{"compound": "monoclinic SnHfSe4", "space_group": "Pc", "method": "DFT-LDA", "remark": "doubtful: it includes the strain energy of another functional's geometry", "formation energy [eV/atom]": -0.73}
{"compound": "monoclinic Zn5MgO6", "space_group": "Cm", "method": "DFT (PBE)", "formation energy [eV/atom]": -1.64}
{"compound": "monoclinic NiPdGeSi", "space_group": "P2_1/m", "method": "DFT-LDA", "remark": "doubtful: it includes the strain energy of another functional's geometry", "formation energy [eV/atom]": -0.47}
{"compound": "BiInS3", "space_group": "P21/m", "method": "PET-OMat-S (machine-learned potential)", "formation energy [eV/atom]": -0.45}
{"compound": "tetragonal NiFe2Ru", "space_group": "P4/mmm", "method": "MACE-MPA-0 (machine-learned potential)", "formation energy [eV/atom]": 0.12}
{"compound": "orthorhombic Cd3ZnTe2Se2", "space_group": "Fmm2", "method": "DFT (PBE)", "formation energy [eV/atom]": -0.53}
{"compound": "orthorhombic Sb2Te3", "space_group": "Pnma", "system": "ultrathin sheet, layer count 1", "method": "PBE+D3(BJ)", "formation energy [eV/atom]": 0.04}
{"compound": "cubic Ga4CdZnO8", "space_group": "F-43m", "method": "TPSS", "remark": "doubtful: it includes the strain energy of another functional's geometry", "formation energy [eV/atom]": -1.76}
{"compound": "monoclinic ZnHg2Te2S", "space_group": "Cm", "method": "DFT (PBE)", "formation energy [eV/atom]": -0.27}
{"compound": "monoclinic MnCrB8", "space_group": "C2/m", "method": "MACE-MPA-0 (machine-learned potential)", "formation energy [eV/atom]": -0.31}
{"compound": "triclinic Ti6ZrHfO16", "space_group": "P1", "method": "DFT-LDA", "remark": "doubtful: it includes the strain energy of another functional's geometry", "formation energy [eV/atom]": -3.46}
{"compound": "W2VMoSi8", "space_group": "P-1", "method": "DFT (PBE)", "remark": "doubtful: it includes the strain energy of another functional's geometry", "formation energy [eV/atom]": -0.39}